Calculated properties

rev-vdW-DF2//r2SCAN+rVV10 run on amorphous HfO2 with 6.7 OH per nm², reaction O-[C3H7Cl2Si]* + HfCl4 → O-HfCl3* + [C3H7Cl2Si]Cl* at a full inhibitor layer of trichloro(propyl)silane (bound by Si(nPr)Cl3 + H* → SiC3H7Cl2* + HCl; 2.5 per nm²), less one molecule per cell,, 1.19 nm² cell (remark: not checked against measurements; one patch of a glass that a learned potential made) finished: E(adsorbed products) − E(separated reactants) = -0.32 eV